Computed values

crystal; symmetry; system; method; result
CsRbC₂O₂; Cmcm; -; DFT-PBEsol; calculated band gap 2.38 eV
CeAl₂Ge₂; P3̄m1; -; DFT-PBEsol; "lattice constant a 4.240 angstrom; length of lattice vector c 6.777 angstrom"
Al₂GeS(110); I4̄2d; 9.9 Å thick film; EV93; CBM depth below vacuum 4.10 eV
rock-salt ZnO; Fm3̄m; neutral zinc vacancy (V(Zn)), 32-atom supercell; DD-PBE0; "calculated occupied-unoccupied gap 0.000 eV; net magnetic moment of the simulation cell (spin only) 2 μB; maximum spin magnetic moment on a single atom 0.129 μB"